| formula | symmetry | functional | result | measured |
|---|---|---|---|---|
| rhombohedral MgGaSbTe | R3m, rhombohedral | r2SCAN+rVV10 | ρ 4.60 g/cm^3; formation energy ΔE_cp relative to the most competing phases 84 meV per atom; cohesive energy 3.07 eV atom⁻¹ | - |
| cubic BeTi2O4 | F-43m, cubic | PBE | ρ 4.26 g/cm^3; formation energy ΔE_cp relative to the most competing phases 64 meV per atom; cohesive energy 6.61 eV atom⁻¹; total density of states (TDOS) at E_F 0.48 per eV per atom | - |
| TlPtAuS2 | Pnma | r2SCAN+rVV10 | ρ 9.62 g/cm^3; formation energy ΔE_cp relative to the most competing phases 43 meV per atom; cohesive energy 4.05 eV atom⁻¹ | - |
| orthorhombic WRuP | Pnma, orthorhombic | PBE | ρ 12.79 g/cm^3; formation energy ΔE_cp relative to the most competing phases 21 meV per atom; cohesive energy 6.57 eV atom⁻¹; total density of states (TDOS) at E_F 0.76 per eV per atom | - |
| sulvanite Cu3VS4 | - | PBE | ρ 3.83 g/cm^3; formation energy ΔE_cp relative to the most competing phases -165 meV per atom; cohesive energy 4.14 eV atom⁻¹ | density = 3.92 g/cm³ (sulvanite, calculated from unit cell, X-ray) |
| cubic Cs4CaCr3I12 | Im-3, cubic | r2SCAN | ρ 4.57 g/cm^3; formation energy ΔE_cp relative to the most competing phases 28 meV per atom; cohesive energy 2.78 eV atom⁻¹ | - |
| tetragonal Zr2MnCo4Al | I41/amd, tetragonal | PBE | ρ 7.40 g/cm^3; formation energy ΔE_cp relative to the most competing phases 45 meV per atom; cohesive energy 5.32 eV atom⁻¹; total density of states (TDOS) at E_F 0.48 per eV per atom | - |
| orthorhombic HgSi2H6 | Pnnm, orthorhombic | r2SCAN+D4 | ρ 3.41 g/cm^3; formation energy ΔE_cp relative to the most competing phases 64 meV per atom | - |